crystal & symmetry & case & theory & result \\
\hline
Ti₁₀CuSb₅ & C2 & neutral titanium monovacancy (V_{Ti}) (15-fold site), simulation box of 32 atoms & r2SCAN+SOC & density of states N(E) averaged over approximately E_F ± 0.4 eV 0.896 states/eV per atom \\
FeCoGa & I4mm & neutral iron monovacancy (V_{Fe}), simulation box of 27 atoms & HSE06 & density of states N(E) averaged over approximately E_F ± 0.4 eV 0.266 states/eV per atom; degree of spin polarisation around E_F -30.83 %; total spin magnetic moment of the cell 38.69 μ_B; max. atomic spin moment m_s 3.104 μ_B \\
Mg₃PdAl₃Ge₂ & P6̄2m & - & PBEsol & density of states N(E) averaged over approximately E_F ± 0.4 eV 0.239 states/eV per atom \\
Mo₂CoIr₂Si₄ & Imm2 & - & BEEF-vdW & density of states N(E) averaged over approximately E_F ± 0.4 eV 0.532 states/eV per atom \\
In₂AlBSb₄ & Amm2 & - & LDA & density of states N(E) averaged over approximately E_F ± 0.4 eV 0.099 states/eV per atom \\
Sc₆ZrSe₈ & I4/mmm & - & r²SCAN & density of states N(E) averaged over approximately E_F ± 0.4 eV 0.570 states/eV per atom \\
Co₃NiCu₁₀ & C2 & - & HISS & density of states N(E) averaged over approximately E_F ± 0.4 eV 0.237 states/eV per atom; degree of spin polarisation around E_F -9.73 %; max. atomic spin moment m_s 1.953 μ_B \\
Sr₂BiF₂ & I4/mmm & neutral native bismuth interstitial (Biᵢ), simulation box of 25 atoms & OFR2 & density of states N(E) averaged over approximately E_F ± 0.4 eV 0.161 states/eV per atom \\